Simulation summary

Calculations on an O atom (bonded to 2 In and 2 Zn; 2.53 Å from the defect) at an O vacancy with one H 2.4 Å away (charge -1; as H on metal; the missing O was bonded to 2 In and 2 Zn; the metals nearest to the vacant site are In at 1.8 Å, Zn at 2.2 Å, In at 2.4 Å, Zn at 2.4 Å and Zn at 3.5 Å) in a-InZnO (In:Zn = 1:2) with DFT-r2SCAN (remark: not checked against measurements; a learned potential made the glass; it may ionize in a larger cell; metals trap two of the electrons, and in HSE06 such forms are almost never as stable as charge +1; without the cell's charged background, about 0.2 eV higher per unit of positive charge; with the core hole its sign may differ) yield an initial-state O 1s binding energy relative to the average for oxygen in the defect-free film of 0.11 eV and an initial-state ΔBE(O 1s) vs. the same atom without the defect of -0.06 eV.